Computed values

GGA-PBEsol gives Sc5AlN6 (P-3m1) (remark: doubtful: the gap is so narrow that the bands may be crossed or inverted) a calculated band gap of 0.02 eV.
GGA-PBEsol gives TiMg2 (P6/mmm) an elastic Debye temperature of 419.9 K.
SevenNet-l3i5 (machine-learned potential) predicts that Ti2SiN (R3m) has a formation energy of -1.24 eV/atom.
r²SCAN gives Ruddlesden-Popper Sr2TiO4 (I4/mmm) a lattice constant a of 3.889 Å, a lattice constant c of 12.59 Å, a density of 5.011 g/cm³, a mean distance to the nearest neighbour of 2.109 Å, a shortest distance from Ti to its first shell of neighbours of 1.944 Å and a longest distance from Ti to its first shell of neighbours of 1.987 Å. When it is measured, a = 3.88, c = 12.6 Å (K2NiF4 type, X-ray diffraction) and the density is 4.7 g/cm³.
HSE gives ZrTiMoN3 (P312) a calculated band gap of 0.00 eV.
optB88-vdW gives Ga5As4Sb (I-4m2) a formation energy of -0.30 eV/atom.
r²SCAN+D3(BJ) predicts that MgHgSe2 (R-3m) has a lowest optical phonon at the zone centre (negative if imaginary) of 58.79 cm⁻¹, a mean electronic relative permittivity of 6.288 and a long-wavelength refractive index (mean over directions) of 2.507.
WC gives SrCa2Mg6Sb6 (P-31m) (remark: doubtful: it includes the strain energy of another functional's geometry) a formation energy of -0.76 eV/atom.
EV93 gives In5N2PAs2 (R3m) a density of states within about 0.2 eV of the Fermi level of 0.079 states/eV per atom.
r²SCAN+D3(BJ) gives Sr3Ga3Ge2SbO14 (P321) (-1.5% biaxial strain in the (0001) plane) a volume of 13.2 Å³/atom.
rVV10 gives FeHCl6 (C2/m) (at a pressure of 2 GPa) a magnetic moment of 0.00 μB/atom.
HSE predicts that davemaoite (calcium metasilicate) (Pm-3m) ([001] axis strained uniaxially by +1%) (remark: without LO-TO splitting) has a highest zone-center phonon of 749 cm-1.
r²SCAN+D3(BJ) gives B2S3 (Cmc21) a static dielectric constant of 8.0.
GGA-PBEsol gives KNaZn2Bi2 (P4mm) a formation energy of -0.21 eV/atom.
HSE06+D3 predicts that HfRuI6 (P-31m) (-0.75% (0001) biaxial strain) has a lattice constant a of 7.302 Å, a lattice constant c of 6.479 Å, a density of 5.778 g/cm³, a mean distance to the nearest neighbour of 2.726 Å, a shortest distance from Ru to its first shell of neighbours of 2.713 Å and a longest distance from Ru to its first shell of neighbours of 2.713 Å.
AM05 gives MnFeB2 (Amm2) (+3% biaxial strain in the (001) plane) a volume of 8.2 Å³/atom.